[transition-state theory on HSE06-D3(BJ)//r²SCAN+rVV10 with a CCSD(T) cluster correction] (101) surface of α-cristobalite SiO2 with 4.9 Q³ silanols per nm², reaction O-SiH2Me* + NH3 → O-SiHMe(NH2)* + H2 (co-reactant's ligand exchange; following O-H* + SiH3Me → O-SiH2Me* + H2; the grafted Si is bonded to one O of the surface), 1.63 nm² surface cell (remark: r2SCAN+rVV10 missed its lab check on barriers; a higher saddle may lie on the way): log10 of the reaction rate per free site (s⁻¹) from the gas phase at 1 Torr and 100 °C = -11.4, log10 of the reaction rate per free site (s⁻¹) from the gas phase at 1 Torr and 200 °C = -9.0, log10 of the reaction rate per free site (s⁻¹) from the gas phase at 1 Torr and 300 °C = -7.4, log10 of the reaction rate per free site (s⁻¹) from the gas phase at 1 Torr and 400 °C = -6.2, base-10 log of the elementary-step rate constant, in s⁻¹, from the adsorbed initial state at 100 °C = -9.4, base-10 log of the elementary-step rate constant, in s⁻¹, from the adsorbed initial state at 200 °C = -5.2
[HSE] an O vacancy near the interface of HfSiO4 on Si(001), 0.7 Å into the amorphous HfSiO4 from interface 2, the lower (001) face of Si against HfSiO4, at a site bonded to 2 Hf + 1 Si (remark: one site in one model): net spin magnetic moment in charge state +1 = 1 Bohr magnetons, smallest Hf-Hf interatomic distance across the vacant site (charge state +1) = 3.24 Å, largest atomic Hirshfeld spin population, on Si, charge state +1 = 0.44 Bohr magnetons
[rev-vdW-DF2//r²SCAN+rVV10] CoCp2 adsorbed on chlorinated rutile TiO2(110), with 2.6 terminal Cl and 2.6 bridging Cl per nm², adsorbed as the whole molecule, 0.87 per square nanometre (remark: not checked against measurements; a self-trapped state could be lower; the gap nearly closes, so it's sensitive to the cell and method; depends on the slab's thickness): Ead (negative values indicate attraction to the surface) = -2.16 eV
[LDA] HfO2 (polar orthorhombic, No. 29) doped with La and V on 9.38% and 9.38% of the cation sites respectively, relaxed lattice parameters and positions (zero stress), one Hf26La3V3O64 SQS, no configurational averaging (remark: not checked against measurements; the polar phase is strongly distorted): cell parameter a = 5.266 Å, lattice constant b = 4.997 Å, c-axis lattice constant = 5.052 Å
[r²SCAN] InGaZnO4 (amorphous, quench rate = 3 K/ps), Zn atom (bonded to 4 O; 3.87 Å from the defect) at interstitial H (charge -1; as a hydroxyl; nearest metals Ga at 2.4 Å, Zn at 2.4 Å, In at 2.5 Å, In at 2.8 Å and Ga at 3.3 Å) (remark: not checked against measurements; a learned potential made the glass; it may ionize in a larger cell; metals trap two of the electrons, and in HSE06 such forms are almost never as stable as charge +1; includes a lasting rearrangement of the glass; without the cell's charged background, about 0.2 eV higher per unit of positive charge; with the core hole its sign may differ): initial-state Zn 1s core-level binding energy shift relative to the Zn average in the defect-free film = 0.22 eV, initial-state Zn 1s core-level binding energy shift relative to the same atom in the defect-free structure = 0.14 eV
[r²SCAN] chlorinated monoclinic HfO2(-111) with 2.3 terminal Cl per nm² and 6.9 bridging Cl per nm², recoil ejection of HfCl from the surface, collective outward-normal kick to HfCl including bridging ligands, 6 Hf-O, 1 Hf-Cl and 1 Cl-Hf surface bonds, Hf 2.88 Å below the highest atom, 1.31 nm² cell, 0 K (remark: not checked against measurements): frozen-fragment dissociation energy for loss of neutral HfCl = 20.71 eV
[ωB97X-D3(BJ)] transition state of the gas-phase ligand exchange SiH(N(CH3)2)3 + SiH2Cl2 → SiCl(N(CH3)2)3 + SiH3Cl, along the singlet reaction coordinate: magnitude of ν_imag = 150 cm⁻¹, Si-Si bond length, additional bond between the reaction partners = 3.04 Å, Mayer bond order (MBO) of the additional Si···Si interaction between the reactants = 0.15, net Hirshfeld charge on the first reactant moiety = 0.33 e
[HSE06 ΔSCF] bilayer of a-HfO2 on top of a-Al2O3, O atom (bonded to 3 Al at 1.78 to 2.01 Å and 1 Hf at 2.66 Å; 2.4 Å from the defect's centre; 1.5 Å into the amorphous Al2O3 from the interface) at an O vacancy (charge 0; 0.3 Å into the amorphous Al2O3 from the interface) in a stack (remark: atoms' shifts narrowly missed their lab check; one small model of the interface): O 1s core-electron binding energy shift (ΔCEBE), zeroed at the interior average of the amorphous Al2O3 film without the defect = 0.26 eV
[DD-RSH-CAM] cubic BAs (F-43m), Sr on B's site (remark: this method missed its lab check): acceptor ionization energy (0/-) = 0.91 eV, (0/-) level's depth below the conduction band minimum = 0.88 eV
[PBEsol on HSE06 geometries] θ-Al2O3 (C2/m), oxygen divacancy (v_O–v_O), charge -1, spin 1/2, on the O site with 3 Al at a mean 1.83 Å and the O site with 3 Al at a mean 1.79 Å, about C1 symmetry, nucleus: O with 4 Al at 1.79 to 2.07 Å, 2.07 Å from the atom with the most spin: isotropic ¹⁷O hyperfine constant A_iso = -24.8 MHz, axial component of the ¹⁷O hyperfine tensor, (A∥ − A_iso)/2 = -4.29 MHz, quadrupolar coupling constant χ of oxygen-17 = -1.56 MHz, Voronoi spin population of the atom = 0.031 electrons
[r²SCAN ΔSCF on HSE06 geometries] Si4O5N2 layer on the (001) surface of silicon, Si atom (bonded to 1 H at 1.49 Å, 1 O at 1.63 Å and 2 Si at 2.32 to 2.36 Å; bonded to the added H; 1.1 Å into the Si from the interface) at a regular Si-Si bond with added 2 H (charge 0; 1.0 Å into the Si from the interface) in a stack (remark: atoms' shifts narrowly missed their lab check; one small model of the interface; a bond of the stack has broken; the frozen core made Si's shifts 12% too large in test molecules): binding-energy shift of the Si 2p photoemission line from its mean position in the defect-free Si interior = 1.05 eV
[harmonic transition-state theory on r²SCAN+rVV10//rev-vdW-DF2] acetylacetonate complex Rh(acac)(CO)2* splitting into Rh(acac)(CO)* and CO* on Rh(211) precovered to 11.2 H per nm², 1.78 nm² cell, acac: acetylacetonate (remark: the same calculation in rev-vdW-DF2 missed its lab check on clean surfaces' barriers; the slab's lower magnetic state isn't used; may be too fast, as any rise to the separated fragments isn't counted): log10 of the forward rate constant in s⁻¹ at 200 °C = 11.8, log10 of the forward rate constant in s⁻¹ at 300 °C = 12.0, log10 of the forward rate constant in s⁻¹ at 400 °C = 12.1, base-10 logarithm of the reaction probability per incident gas molecule at 300 °C, if not blocked by the layer = 0.0
[HSE] an adatom of O on free-standing monolayer SnO (remark: at one charge the adatom has sunk in, nearly as a split interstitial; such values missed their lab check): (0/2-) level relative to the valence band maximum = 2.60 eV, (0/2-) level's depth below the conduction band minimum = 1.40 eV, CTL (0/-2) w.r.t. vacuum = -3.50 eV
[HSE] bixbyite In2O3 (Ia-3), Se incorporated on the O sublattice (Se_O), charge +1, spin 1/2, about C1 symmetry, nucleus: O with 4 In at 2.17 to 2.26 Å, 3.31 Å from the atom with the most spin (remark: this charge is never the stable one): principal component of A(¹⁷O) with the smallest absolute value = -9.92 MHz, principal component of A(¹⁷O) with the second-largest magnitude = -10.2 MHz, ¹⁷O principal hyperfine coupling constant (largest in magnitude) = -28.1 MHz, core contribution to the ¹⁷O Fermi contact term = 4.81 MHz
[HSE06 on r²SCAN geometries] amorphous 3:1:2 indium-gallium-zinc oxide, O atom (bonded to 1 In and 2 Zn; 2.51 Å from the defect) at interstitial H (charge -1; as H on metal; nearest metals Ga at 1.7 Å, In at 1.9 Å, In at 2.3 Å, Zn at 3.2 Å and Ga at 3.5 Å) (remark: such values missed their lab check; a learned potential made the glass; usually not the lowest form at this charge): oxygen-17 quadrupolar coupling C_Q = 4.52 MHz
[rev-vdW-DF2//r²SCAN+rVV10] initially bare tetragonal SrTiO3(001), SrO-ended, after adsorbing 7.4 HBr per nm², reaction HBr(g) → HBr(surface, split or whole), 1.21 nm² cell (remark: not checked against measurements; a rebuilt layer, which a real surface needn't reach): avg. reaction energy, zero to current coverage = -1.83 eV, average ΔE of reaction over the coverage range from 5.0 per nm² to the present coverage = -1.36 eV
[LDA] Mg/Nb co-substituted Hf0.5Zr0.5O2 (monoclinic, P21/c) with cation fractions of 6.25% and 12.5%, respectively, relaxed lattice parameters and positions (zero stress), one Hf13Zr13Nb4Mg2O64 SQS, no configurational averaging (remark: not checked against measurements): short lattice constant of the pseudocubic cell = 5.037 Å, second-longest pseudocubic lattice parameter = 5.136 Å, longest cell edge in the pseudocubic setting = 5.206 Å
[r²SCAN] indium zinc oxide (amorphous, 5 In per 1 Zn), In atom (bonded to 4 O at 2.01 to 2.15 Å), quenched sample no. 3, free of defects (remark: such values missed their lab check, which had only other elements; a learned potential made the glass): ¹¹⁵In quadrupolar coupling constant C_Q = -378 MHz, asymmetry ηQ of the quadrupole coupling tensor = 0.87
[HISS] wurtzite AlN (P63mc), O at an interstitial site (O_i), μ_tot(q = 0) = 0 μB, μ_tot(q = -1) = 1 μB (remark: one charge is never the lowest (negative U); from an extrapolated curve; such values missed their lab check): lattice relaxation energy in charge state -1, starting from the relaxed structure of charge state 0 = 5.08 eV
[harmonic transition-state theory on optB88-vdW//rev-vdW-DF2] surface reaction CH3CH(CH3)OH_ads → CH3CH(CH2)OH_ads + H_ads on Mo(110) with 8.0 × 10¹⁴ cm⁻² of preadsorbed Cl, 1.12 nm² surface supercell (remark: the same calculation in rev-vdW-DF2 missed its lab check on clean surfaces' barriers; the barrier may be too high, as the path starts above the reactants' lowest state; the layer rearranges into a higher form than its reference, and a lower one may exist; may be too fast, as any rise to the separated fragments isn't counted): base-10 logarithm of the reaction probability per incident gas molecule at 300 °C, if not blocked by the layer = -14.7
[transition-state theory on RPBE with PBEsol's prefactor] single gold adatom at the B-type step edge, with its triangular microfacet, on ruthenium (0001) (remark: the same calculation in r2SCAN+rVV10 missed its lab check on barriers): hopping rate per path along the step edge, at its foot, at 25 °C = 430000 s⁻¹, hopping rate per path along the step edge, at its foot, at 100 °C = 8.7e+06 s⁻¹, hopping rate per path along the step edge, at its foot, at 250 °C = 2.7e+08 s⁻¹, hopping rate per path along the step edge, at its foot, at 400 °C = 1.8e+09 s⁻¹
[r²SCAN+rVV10] otherwise clean AlAs(110), reaction H* + H* → H2(g) (recombinative desorption) at two bonded surface atoms (Al-H and As-H), 1.36 nm² surface cell (remark: its k-points omit Γ, so the gap may be too wide): position of the slab's highest filled level on the vacuum scale prior to the reaction step = -5.81 eV, lowest unoccupied orbital energy of the unreacted slab on the vacuum scale = -3.89 eV, vacuum-referenced highest occupied level of the reacted slab once any volatile product has desorbed = -5.81 eV
[HSE06 (partly with r²SCAN force constants) + T-matrix and Boltzmann transport] wurtzite GaN, Ce incorporated on the Ga sublattice (Ce_Ga), direction-averaged, q = +1, n_def = 1e20 cm⁻³, carrier-phonon scattering not included (remark: the same calculation in r2SCAN missed its lab check on dopants that give free carriers; the defect's scattering is probably a little low): reduction in lattice thermal conductivity at 300 K = 61 %, excess thermal resistivity at 300 K = 6.6 m K/kW
[HSE06-D3(BJ)//r²SCAN+rVV10] Cl-terminated Si(100)-(2×1) (one Cl per dimer atom), etch step (*Si)SiCl3 + H2O(g) → *SiH + SiCl3(OH)(g) (H2O breaking the last Si-Si back bond; once the site has reacted with 2 Cl2), 1.18 nm² supercell (remark: includes the strain of a crowded layer; its k-points omit Γ, so the gap may be too wide): calculated gap between the highest occupied and lowest unoccupied levels of the thin slab before reaction, including surface states = 2.12 eV, vacuum-referenced highest occupied eigenvalue of the slab prior to the step = -6.62 eV, slab conduction band minimum (CBM) including surface states, relative to vacuum, before reaction = -4.51 eV
[r²SCAN ΔSCF on r²SCAN+rVV10 geometries] hydroxylated monoclinic ZrO2(-111) surface (4.5 bridging OH/nm²), surface Zr atom (bonded to 6 O and H; 1.3 Å below the adsorbate-free surface's top heavy atom) beside intact adsorbed SiH2I2, adsorption density 0.75 nm⁻² (remark: its lab check passed, but had no case like this; its calibration, in a metal, may not carry over; at best metastable, as a reacted form is lower; a bond of the surface opens; less sure for a transition metal in a compound): Zr 3d5/2 binding energy (referenced to the vacuum level of the adsorbate-free surface, calibrated to one measured line) = 186.27 eV
[r²SCAN on HSE06 geometries] 4H-SiC (P63mc), Cl–B complex (Cl_C–B_Si), 4H polytype, charge +1, spin 1/2, on the hexagonal site of C and the quasi-cubic site of Si, about C1 symmetry, nucleus: C with 4 Si at 1.83 to 1.91 Å, 1.83 Å from the atom with the most spin: Voronoi spin population of the atom = 0.027 electrons
[HSE06 on r²SCAN geometries] amorphous 5:1:6 indium-gallium-zinc oxide, Zn atom (bonded to 4 O at 1.90 to 2.12 Å), quenched sample no. 6, free of defects (remark: such values missed their lab check; a learned potential made the glass): nuclear quadrupole coupling constant C_Q of ⁶⁷Zn = 29.0 MHz
[r²SCAN+rVV10] Gd,F-codoped polar orthorhombic HfO2 (Pca2₁) with Gd on 12.5% of cation sites and F on 6.25% of anion sites, mechanically free, single Hf28Gd4O60F4 SQS, monodomain, long axis as 1, polarization as 3, sign of P taken from the fluorite reference: frozen-ion piezoelectric stress coefficient e33 = 0.54 C m⁻², e33 (internal-strain contribution) = -1.78 C m⁻², clamped-ion elastic modulus C33 = 425 GPa
[r²SCAN] amorphous 2:1:3 indium-gallium-zinc oxide, O atom (bonded to 3 In and 1 Zn; 3.27 Å from the defect) at interstitial H (charge -1; as a hydroxyl; nearest metals Zn at 2.6 Å, Zn at 2.6 Å, In at 2.6 Å, In at 2.8 Å and In at 2.8 Å) (remark: such values missed their lab check; a learned potential made the glass; it may ionize in a larger cell; metals trap two of the electrons, and in HSE06 such forms are almost never as stable as charge +1; includes a lasting rearrangement of the glass): oxygen-17 quadrupolar coupling C_Q = 3.13 MHz, asymmetry ηQ of the quadrupole coupling tensor = 0.44
[ωB97M-V//r²SCAN+rVV10] fluorinated monoclinic HfO2(-111), with 18.3 F per nm², reaction Hf(acac)3* + F* + Sn(acac)2(g) → Hf(acac)4* + SnF(acac)(g) at a top Hf atom (originally bonded to 6 F; already out on the surface, 6.3 Å from its lattice site), in a rebuilt form of the surface, 1.31 nm² cell (remark: not checked against measurements; a state may be metastable; crowded by its periodic images; the surface has many rebuilt forms, and lower ones may exist; the surface is metastable, as it has a lower form): reaction energy ΔE for taking up the ligand = 0.33 eV
[r²SCAN-D4//ωB97X-D3(BJ)] reaction W(PF3)4(g) + e⁻ → W(PF3)3⁺(g) + PF3⁻(g) + e⁻ (remark: not checked against measurements): thermodynamic threshold (T = 0 K) = 10.20 eV
[r²SCAN] wurtzite GaN with 16.7% Ca and 16.7% Hf on the cation sublattice, (0001) layer under equibiaxial strain of 0%, one Ga32Ca8Hf8N48 special quasi-random cell, domain-wall-free polarity inversion through the h-BN-like layered structure (remark: not checked against measurements): ΔEsw (switching barrier) = 338.9 meV per formula unit, total energy change on polarization reversal with the dopant configuration frozen = -1.6 meV per formula unit, Ps along c (ΔP/2) = 114.2 μC cm⁻²